First-principles data

RhH(CO)₄ + SiF₂ → Rh(SiHF₂)(CO)₄ (insertion, gas phase) was studied in PBE0-D3(BJ)//ωB97X-D3(BJ) (remark: the same calculation in ωB97M-V missed its lab check on transition metals' reaction enthalpies), where its ΔHr(T = 298 K) equals -194.6 kJ/mol. Migration of the nitrogen interstitial in RuO₂ (space group P4₂/mnm, tetragonal) (host O pushed off its site and replaced by N in the relaxed initial state) was studied in RPBE on rescaled r2SCAN geometries (remark: not checked against measurements; run without spin, though r2SCAN would give the crystal moments), where its activation barrier for 3D migration neglecting zero-point vibrational energy equals 1.29 eV and its energy barrier to diffusion in 3D with zero-point vibrational energy from r2SCAN equals 1.25 eV.